First-principles data

crystal & symmetry & system & theory & remark & maximum local spin moment [μB] \\
\hline
rhombohedral CdCu$_3$SnSiO$_8$ & R3m, #160 & - & HSE06 & - & 0.755 \\
tetragonal Sr$_2$CoVO$_6$ (strontium cobalt vanadium oxide) & P4/mmm, #123 & at a pressure of 16 GPa & PBEsol & doubtful & 1.274 \\